First-principles data

Q: What does LAK on r2SCAN geometries give for an O atom (bonded to 3 In at 2.08 to 2.13 Å) in reduced-density amorphous InGaZnO4 (ρ = 5.53 g cm⁻³) (defect-free, melt-quenched sample 8) (remark: such values missed their lab check; a learned potential made the glass)?
A: The quadrupole coupling C_Q of ¹⁷O is 3.55 MHz.